DFT results

Ca$_2$ZnSn (010) surface (Amm2), film thickness 6.5 Å
functional: DFT (LDA)
density of states within about 0.2 eV of the Fermi level: 0.513 states/eV per atom

LaAlGe (110) surface (I4$_1$md), film thickness 7.6 Å
functional: DFT (r2SCAN)
density of states within about 0.2 eV of the Fermi level: 0.466 states/eV per atom

BaPb$_3$ (0001) surface (R$\bar{3}$m), film thickness 14.3 Å
functional: DFT (r2SCAN)
density of states within about 0.2 eV of the Fermi level: 0.421 states/eV per atom

IrNiSi$_2$ (110) surface (Pmc2$_1$), film thickness 8.7 Å
functional: DFT (PBE)
density of states within about 0.2 eV of the Fermi level: 0.431 states/eV per atom

BaNiS$_2$ (P4/nmm)
functional: DFT (PBEsol)
density of states within about 0.2 eV of the Fermi level: 0.503 states/eV per atom

Sr$_2$CuO$_4$, film, in (001) orientation,, approximately 12 Å thick, indexed in the ordered unit cell, with Ba on the outermost Sr sites
functional: DFT (LDA)
remark: doubtful
density of states within about 0.2 eV of the Fermi level: 0.605 states/eV per atom

HfTiGeSi$_3$ (100) surface (C2), film thickness 4.3 Å
functional: DFT (PBEsol)
density of states within about 0.2 eV of the Fermi level: 0.578 states/eV per atom

TiTaNbMo$_3$ (010) surface (Cmm2), film thickness 4.5 Å
functional: DFT (LDA)
density of states within about 0.2 eV of the Fermi level: 1.094 states/eV per atom

Pd1 Si6 Sr2 Zn1(010) (Cm, #8), 4.4 Å film
functional: WC
remark: doubtful
density of states within about 0.2 eV of the Fermi level: 0.545 states/eV per atom

Ti, film, in (0001) orientation,, ca. 9 Å thick, outermost titanium exchanged for tantalum
functional: DFT (PBE)
density of states within about 0.2 eV of the Fermi level: 1.744 states/eV per atom

YSi$_2$ (11$\bar{2}$0) surface (P6/mmm), film thickness 10.2 Å
functional: DFT (r2SCAN)
density of states within about 0.2 eV of the Fermi level: 0.352 states/eV per atom

HfTa (R$\bar{3}$m)
functional: DFT (PBEsol)
density of states within about 0.2 eV of the Fermi level: 1.352 states/eV per atom
mean Fermi velocity: 5.102 10⁵ m/s